First-principles data

Within rev-vdW-DF2//r2SCAN+rVV10, the Mo(110) surface carrying 1.2 adsorbed fluorine atoms per nm², with no termination before adsorption (0.84 nm² slab cell) (remark: r2SCAN+rVV10 missed its lab check on level shifts) is found to have a work function of 4.80 eV and a change in work function from the unmodified surface of 0.02 eV.